At the PBE level, Ta2ZrC3 in Immm, No. 71 shows an average DOS within approximately ±0.2 eV of the Fermi level of 0.294 states/eV per atom.